Computed values

When Bi2MnSnS6 [P21/c] is calculated with r²SCAN+rVV10, the energy of formation is -0.59 eV/atom.
When NiMo6Te6 [C2/m] (double counting: fixed, bands: r2scan, kelvin: 600) is calculated with r²SCAN+DMFT at 600 K with a fixed double counting, the magnetic ions' share of the states at the poorer edge of the gap by DMFT, taken as 0 if there is no gap or a wide band sets it is 0.00 %.